{"compound": "Hf₂MgB₆", "space_group": "P6/mmm", "method": "HSE06 hybrid DFT", "remark": "doubtful: it includes the strain energy of another functional's geometry", "formation energy [eV/atom]": -0.76}
{"compound": "Co₄ReTi", "space_group": "F-43m", "method": "MACE-MPA-0 (machine-learned potential)", "volume [Å³/atom]": 12.1}
{"compound": "AuFe₄Tb", "space_group": "F-43m", "method": "DFT (PBEsol)", "density [g/cm³]": 11.35, "mean distance to the nearest neighbour [Å]": 2.601, "lattice constant a [Å]": 6.972, "mean distance from the Fe site to its 6 nearest neighbours [Å]": 2.465}
{"compound": "Rh₅Co₃", "space_group": "P4/mmm", "method": "DFT (PBEsol)", "magnetic moment [μB/atom]": 0.62}
{"compound": "Al₅Sb₃Se₃", "space_group": "Pmm2", "system": "uniaxial ε_[010] = +2.4%, ε⊥ = 0", "method": "DFT (PBEsol)", "electron effective mass [m_e]": 0.18}
{"compound": "C₁₀H₁₀Cl₂HgN₆O₂", "space_group": "P-1", "system": "external pressure of 4.5 GPa", "method": "r²SCAN+rVV10", "electron effective mass [m_e]": 4.37}
{"compound": "Mo₆W", "space_group": "C2/m", "system": "+1.6% biaxial strain parallel to (001)", "method": "SG4", "density of states within about 0.2 eV of the Fermi level [states/eV per atom]": 0.629}
{"compound": "C₄S₆", "space_group": "P2₁/c", "method": "PBEsol+D3(BJ)", "remark": "doubtful", "electron effective mass [m_e]": 1.60}
{"compound": "Ir₂Co₃Si₅", "space_group": "P4/mmm", "method": "PET-OMat-S (machine-learned potential)", "remark": "without LO-TO splitting", "highest zone-center phonon [cm-1]": 426}
{"compound": "Ca3YPt4", "space_group": "I4/mmm", "system": "+1.5% uniaxial strain along [001]", "method": "r2SCAN meta-GGA", "lattice constant a [Å]": 4.886, "lattice constant c [Å]": 14.09, "density [g/cm³]": 9.771, "mean distance to the nearest neighbour [Å]": 2.985, "shortest distance from Ca to its first shell of neighbours [Å]": 2.970, "longest distance from Ca to its first shell of neighbours [Å]": 3.561}
{"compound": "AlCuNi", "space_group": "Imma", "system": "external pressure of 1.5 GPa", "method": "EAM (force field)", "volume [Å³/atom]": 13.6}
{"compound": "ScCuPb", "space_group": "P-62m", "system": "-1.6% biaxial strain in the (10-10) plane", "method": "r2SCAN meta-GGA", "lattice constant c [Å]": 4.308, "density [g/cm³]": 8.909, "mean distance to the nearest neighbour [Å]": 2.773, "shortest distance from Pb to its first shell of neighbours [Å]": 2.682, "longest distance from Pb to its first shell of neighbours [Å]": 2.959, "strain normal to the (10-10) plane [%]": 1.559}
{"compound": "GaFe₆Si", "space_group": "R-3m", "method": "PET-OMat-S (machine-learned potential)", "elastic constant C44 [GPa]": 57.08, "Poisson's ratio (Hill average)": 0.326, "longitudinal speed of sound in a polycrystal [km/s]": 5.625, "transverse speed of sound in a polycrystal [km/s]": 2.856, "elastic Debye temperature [K]": 423.9}
{"compound": "MgZr₄", "space_group": "C2/m", "method": "PET-OMat-S (machine-learned potential)", "remark": "without LO-TO splitting", "highest zone-center phonon [cm-1]": 251}
{"compound": "SnCr₂NiO₆", "space_group": "R3", "system": "-1.5% biaxial strain parallel to (11-20)", "method": "PBEsol+DMFT", "theoretical band gap [eV]": 2.84}
{"compound": "Ta₃HfSi₂Ge₂", "space_group": "Pm", "method": "rev-vdW-DF2", "formation energy [eV/atom]": -0.31}
{"compound": "Al₄Cu₃Co", "space_group": "P4/mmm", "method": "revTPSS", "remark": "doubtful: it includes the strain energy of another functional's geometry", "formation energy [eV/atom]": -0.29}
{"compound": "Al₅Co₄Hf", "space_group": "P4/mmm", "method": "OFR2", "formation energy [eV/atom]": -0.55}
{"compound": "Sr6N2BiAs", "space_group": "Fm-3m", "system": "on the lattice of Sr6N2BiSb", "method": "DFT (PBEsol)", "electron effective mass [m_e]": 0.21}
{"compound": "BAl₆P₂As₅", "space_group": "Imm2", "system": "-0.5% biaxial strain parallel to (001)", "method": "r2SCAN meta-GGA", "theoretical smallest direct gap [eV]": 0.985}
{"compound": "InCu₂Li₆", "space_group": "Immm", "method": "r²SCAN+rVV10", "density of states within about 0.2 eV of the Fermi level [states/eV per atom]": 0.336}
{"compound": "BiAsTe", "space_group": "Pnma", "method": "r2SCAN meta-GGA", "volume [Å³/atom]": 31.6}
{"compound": "Ti4FeCo3", "space_group": "I4/mmm", "system": "I4/mmm order with 50% unlike pairs", "method": "DFT (PBEsol)", "density of states within about 0.4 eV of the Fermi level [states/eV per atom]": 0.991, "spin polarisation near the Fermi level [%]": 16.61, "largest spin moment on one atom [μB]": 0.766, "energy relative to the P4/mmm order [meV/atom]": 1.341}
{"compound": "Al₂InBN₄", "space_group": "P2/m", "method": "HSE06 hybrid DFT", "density [g/cm³]": 5.354, "mean distance to the nearest neighbour [Å]": 1.894, "lattice constant a [Å]": 5.327, "lattice constant b [Å]": 2.753, "lattice constant c [Å]": 5.531, "β of the conventional cell [°]": 115.7}